gas-phase reaction TiCpI3 → TiCpI2 + I by PBE0-D3(BJ) → Ti-I distance to the leaving ligand in the reactant 2.591 Å, total Wiberg-Mayer bond order to the leaving ligand 1.04, relaxed force constant of the bond that breaks 141 N/m, Bader charge on the leaving ligand in the reactant -0.48 e, electronic dissociation energy to unrelaxed fragments 276 kJ/mol